Simulation summary

With rigid-ion Morse (force field), we obtain for TiSn3O8 (C222) a ΔH_mix relative to TiO2 (I41/amd) and SnO2 (I41/amd) of 7.075 meV/atom.
With HSE06, we obtain for Ti3SnO8 (C222) (remark: doubtful: it includes the strain energy of another functional's geometry) a ΔH_mix relative to TiO2 (I41/amd) and SnO2 (I41/amd) of 21.33 meV/atom.
With HSE06, we obtain for TiSnO4 (I-4m2) (remark: doubtful: it includes the strain energy of another functional's geometry) a ΔH_mix relative to TiO2 (I41/amd) and SnO2 (I41/amd) of 40.42 meV/atom.